First-principles data

Within DFT-r2SCAN, normal spinel CuGa$_2$O$_4$ (remark: doubtful: the cell's symmetry or starting geometry may have kept it from a lower structure) is found to have a crystal density of 6.156 g/cm3. Measurements on it find a density of 6.17 g/cm³ (spinel, X-ray density).
LuTaO$_4$ (I4$_1$/a, no. 88) was studied in DFT-r2SCAN, where its crystal density equals 9.736 g/cm3, its mean nearest-neighbour distance equals 1.954 Å, its lattice parameter a equals 5.147 Å, its lattice constant c equals 10.81 Å and its shortest interatomic distance involving Ta equals 1.886 Å. When LuTaO4 (phase not stated) is measured, the density is 9.75 g/cm³.
Within DFT-r2SCAN, A15 Cr$_3$Si (under biaxial strain of -1.2% in the (110) plane) is found to have a crystal density of 6.911 g/cm3, a mean nearest-neighbour distance of 2.290 Å, a shortest Si–neighbor distance in the first coordination shell of 2.480 Å, a longest Si bond length in the first coordination shell of 2.517 Å and a (110) out-of-plane strain of 0.793 %. Experiment gives unstrained Cr3Si (Pm-3n) a density of 6.4 g/cm³.
Within DFT-r2SCAN, RuRhNiAl$_3$ (P4mm, no. 99) is found to have a crystal density of 7.442 g/cm3, a mean nearest-neighbour distance of 2.530 Å, a lattice parameter a of 2.978 Å, a lattice constant c of 8.646 Å and a mean bond length between the Rh site and its 14 nearest neighbours of 2.744 Å.
B2 VRu (under biaxial strain of +2% in the (110) plane) was studied in DFT-r2SCAN, where its crystal density equals 9.295 g/cm3, its mean nearest-neighbour distance equals 2.570 Å, its shortest V–neighbor distance in the first coordination shell equals 2.570 Å, its longest V bond length in the first coordination shell equals 2.638 Å and its (110) out-of-plane strain equals -1.983 %.
Zn$_3$PtGa$_4$ (P4/mmm, no. 123) was studied in DFT-r2SCAN, where its crystal density equals 8.856 g/cm3, its mean nearest-neighbour distance equals 2.781 Å, its lattice parameter a equals 2.834 Å, its lattice constant c equals 15.64 Å and its average first-shell bond length around the Zn site equals 2.893 Å.
TiCoCuAl (Pmmm, no. 47) was studied in DFT-r2SCAN, where its crystal density equals 6.403 g/cm3, its mean nearest-neighbour distance equals 2.507 Å, its lattice parameter a equals 2.935 Å, its lattice parameter b equals 4.065 Å, its lattice constant c equals 4.288 Å and its mean bond length between the Cu site and its 14 nearest neighbours equals 2.722 Å.
Within DFT-HSE06, Hf$_2$ZrSiO$_8$ (I-42m, no. 121) is found to have a crystal density of 7.903 g/cm3, a mean nearest-neighbour distance of 1.880 Å, a lattice parameter a of 4.941 Å, a lattice constant c of 10.40 Å and a mean bond length between the Si site and its 4 nearest neighbours of 1.660 Å.
Ba$_4$Si$_2$Se$_7$S (Pm, no. 6) was studied in DFT-r2SCAN, where its crystal density equals 4.654 g/cm3, its mean nearest-neighbour distance equals 2.527 Å, its lattice parameter a equals 6.881 Å, its lattice parameter b equals 7.082 Å, its lattice constant c equals 9.209 Å and its lattice parameter β (conventional cell) equals 108.8 deg.
HfPb$_2$GeO$_8$ (Pmmm, no. 47) was studied in DFT-r2SCAN, where its crystal density equals 8.770 g/cm3, its mean nearest-neighbour distance equals 2.023 Å, its lattice parameter a equals 3.213 Å, its lattice parameter b equals 6.807 Å, its lattice constant c equals 6.870 Å and its mean bond length between the Pb site and its 6 nearest neighbours equals 2.159 Å.
La$_4$Ni$_2$Zn$_2$BC (I4/mmm, no. 139) was studied in DFT-r2SCAN, where its crystal density equals 6.303 g/cm3, its mean nearest-neighbour distance equals 2.454 Å, its lattice parameter a equals 7.653 Å, its lattice constant c equals 7.437 Å, its mean interatomic distance between carbon and its 2 nearest neighbouring atoms equals 1.853 Å and its mean interatomic distance between boron and its 2 nearest neighbouring atoms equals 1.866 Å.
Within DFT-r2SCAN, La$_2$Ni$_2$O$_3$N (Fmmm, no. 69) is found to have a crystal density of 7.240 g/cm3, a mean nearest-neighbour distance of 2.102 Å, a lattice parameter a of 6.860 Å, a lattice parameter b of 7.797 Å, a lattice constant c of 7.841 Å and a mean interatomic distance between oxygen and its 2 nearest neighbouring atoms of 1.973 Å.
Ga4P3N (Pm-3m) was studied in DFT-r2SCAN, where its crystal density equals 5.300 g/cm3, its mean nearest-neighbour distance equals 2.472 Å, its lattice parameter a equals 4.944 Å, its mean interatomic distance between nitrogen and its 6 nearest neighbouring atoms equals 2.472 Å and its mean interatomic distance between phosphorus and its 6 nearest neighbouring atoms equals 2.472 Å.
Ba$_4$ZnBi$_5$ (C2/m, no. 12) was studied in DFT-PBEsol, where its crystal density equals 7.611 g/cm3, its mean nearest-neighbour distance equals 3.206 Å, its lattice parameter a equals 8.885 Å, its lattice parameter b equals 10.11 Å, its lattice constant c equals 9.045 Å and its lattice parameter β (conventional cell) equals 116.9 deg.
Within DFT-PBEsol, NaLiZnS$_2$ (P3m1, no. 156) is found to have a crystal density of 2.954 g/cm3, a mean nearest-neighbour distance of 2.429 Å and a mean interatomic distance between sulfur and its 4 nearest neighbouring atoms of 2.383 Å. Experimentally, NaLiZnS2 (P-3m1) has a density of 2.885 g/cm³ (calculated from X-ray cell).
Within r2SCAN+D3(BJ), SrCdAsI (R-3m) is found to have a crystal density of 5.172 g/cm3, a mean nearest-neighbour distance of 2.977 Å, a lattice parameter a of 4.509 Å, a lattice constant c of 43.97 Å and a mean bond length between the Cd site and its 4 nearest neighbours of 2.757 Å.
Within DFT-r2SCAN, CrCu2FePd2Pt2 (C222, #21) (remark: not the ground state) is found to have a crystal density of 12.63 g/cm3, a mean nearest-neighbour distance of 2.648 Å, a lattice parameter a of 5.593 Å, a lattice parameter b of 7.075 Å, a lattice constant c of 5.566 Å and a mean interatomic distance between iron and its 12 nearest neighbouring atoms of 2.695 Å.
Fe$_2$PbO$_4$ (Fd-3m, no. 227) was studied in DFT-r2SCAN (remark: not the ground state), where its crystal density equals 6.978 g/cm3, its mean nearest-neighbour distance equals 2.104 Å, its lattice parameter a equals 9.000 Å and its mean bond length between the Fe site and its 6 nearest neighbours equals 2.074 Å.
La$_2$CuAl$_3$ (Cm, no. 8) was studied in DFT-r2SCAN, where its crystal density equals 5.153 g/cm3, its mean nearest-neighbour distance equals 2.803 Å, its lattice parameter a equals 10.69 Å, its lattice parameter b equals 4.666 Å, its lattice constant c equals 7.515 Å and its lattice parameter β (conventional cell) equals 133.5 deg.
YGaF$_6$ (Fm-3m, no. 225) (under biaxial strain of -1% in the (001) plane) was studied in DFT-r2SCAN, where its crystal density equals 3.455 g/cm3, its mean nearest-neighbour distance equals 1.909 Å, its shortest Y–neighbor distance in the first coordination shell equals 2.147 Å, its longest Y bond length in the first coordination shell equals 2.172 Å and its (001) out-of-plane strain equals 0.201 %.
Within HSE06+D3, TiAs$_2$O$_6$Cl$_2$ (P-3, no. 147) is found to have a crystal density of 2.753 g/cm3, a mean nearest-neighbour distance of 1.774 Å, a lattice parameter a of 5.138 Å, a lattice constant c of 9.618 Å and a ⟨d$_{NN}$⟩ for Cl of 2.104 Å.
Within DFT-r2SCAN, Ba$_3$Sr$_3$AsP$_2$Br$_3$ (Cm, no. 8) is found to have a crystal density of 4.137 g/cm3, a mean nearest-neighbour distance of 3.154 Å, a lattice parameter a of 7.979 Å, a lattice parameter b of 13.82 Å, a lattice constant c of 8.103 Å and a lattice parameter β (conventional cell) of 109.2 deg.
Within DFT-HSE06, Cs$_2$SnGeF$_2$Br$_4$ (Pm, no. 6) is found to have a crystal density of 4.173 g/cm3, a mean nearest-neighbour distance of 2.572 Å, a lattice parameter a of 8.672 Å, a lattice parameter b of 4.377 Å, a lattice constant c of 8.931 Å and a lattice parameter β (conventional cell) of 106.9 deg.
Sc$_2$RuCo (P4/mmm, no. 123) was studied in DFT-r2SCAN, where its crystal density equals 6.615 g/cm3, its mean nearest-neighbour distance equals 2.726 Å, its lattice parameter a equals 3.159 Å, its lattice constant c equals 6.287 Å and its mean bond length between the Co site and its 8 nearest neighbours equals 2.720 Å.